Calculated properties

When monoclinic Ti-Nb-In compound Ti<sub>2</sub>Nb<sub>2</sub>In(110) (C2/m, #12) (slab thickness = 12.7 Å) is calculated with DFT-r2SCAN, the work function is 3.7 eV.
We ran TASK on the (11-20) surface of TaAlN2 (P3m1) (7.8 Å film) and found that its work function is 2.8 eV.
When rhombohedral vanadium zinc nitride V<sub>2</sub>ZnN(11-20) (R-3m, #166) (slab thickness = 5.7 Å) is calculated with DFT-HSE06, the work function is 3.6 eV.
We ran DFT-HSE06 on rock-salt ScAs(001) (slab thickness = 8.1 Å) and found that its work function is 4.0 eV.